Simulation summary

Ta3 Te2 (space group I4/mmm) was studied in r²SCAN+rVV10, where its G-modulus equals 33 GPa and its Young's modulus equals 86 GPa.

Within r2SCAN, Li1 N2 V1 (space group Pna2_1) is found to have a G-modulus of 51 GPa and a Young's modulus of 128 GPa.

Ag1 Sb1 Te1 (space group Pnma) was studied in r²SCAN+rVV10, where its G-modulus equals 9 GPa and its Young's modulus equals 26 GPa.

Au3 O6 Pb1 (space group R-3) was studied in r2SCAN, where its G-modulus equals 39 GPa and its Young's modulus equals 104 GPa.

Ca2 Nb1 O4 (space group Pbam) was studied in r2SCAN, where its G-modulus equals 62 GPa and its Young's modulus equals 160 GPa.

Within r2SCAN, B4 Ti3 Zn1 (space group Pmmm) is found to have a G-modulus of 184 GPa and a Young's modulus of 423 GPa.

1T-ZrSe2 (space group P-3m1) was studied in r²SCAN+D4, where its G-modulus equals 21 GPa and its Young's modulus equals 52 GPa.

Within r2SCAN, Ba3 Ge2 N2 (space group P2_1/m) is found to have a G-modulus of 23 GPa and a Young's modulus of 60 GPa.

Ca1 Ge1 N1 (space group P-3m1) was studied in r2SCAN, where its G-modulus equals 42 GPa and its Young's modulus equals 106 GPa.

Within r2SCAN, Cu2 Pb1 S1 Te2 (space group Imm2) is found to have a G-modulus of 16 GPa and a Young's modulus of 43 GPa.

Within r²SCAN+rVV10, As3 In4 P1 (space group P-43m) is found to have a G-modulus of 30 GPa and a Young's modulus of 77 GPa.

Within r²SCAN+rVV10, Cu1 Ga1 Mg1 Te3 (space group Cm) is found to have a G-modulus of 20 GPa and a Young's modulus of 53 GPa.

Within r²SCAN+rVV10, Ge8 Pd21 (space group I4_1/a) is found to have a G-modulus of 36 GPa and a Young's modulus of 102 GPa.

Within r2SCAN, La4 Pb1 Te3 (space group I4/mmm) is found to have a G-modulus of 29 GPa and a Young's modulus of 74 GPa.

half-Heusler ZrIrAs was studied in r2SCAN, where its G-modulus equals 68 GPa and its Young's modulus equals 179 GPa.

Within r²SCAN+rVV10, Ge2 Sb1 Te4 (space group C2/m) is found to have a G-modulus of 17 GPa and a Young's modulus of 45 GPa.